First-principles data

Compound; Symmetry; Method; Result
Sr₄CaTe₅; I4/mmm, #139; r2SCAN+rVV10; formation enthalpy -2.0 eV per atom
Ba₂FeO₄; P2₁/c, #14; r2SCAN+U; "highest phonon frequency ω_max 729 cm-1; zone-center wavenumber ν_LO of the highest longitudinal mode 724 cm-1; ⟨ω_ph⟩ 269 cm-1; Debye temperature from the mean phonon frequency 516 K; largest frequency gap in the phonon band structure 194 cm-1; zero-point energy 50.0 meV atom⁻¹"